InFeRh₂ (P4/mmm) by DFT-r2SCAN -> rhodium 4d occupation number per atom 8.5, normalized first moment of the occupied Rh 4d projected density of states about E_F -2.70 eV, iron 3d occupation number per atom 6.3, normalized first moment of the occupied Fe 3d projected density of states about E_F -4.00 eV, indium 5s occupation number per atom 1.0, normalized first moment of the occupied In 5s projected density of states about E_F -7.07 eV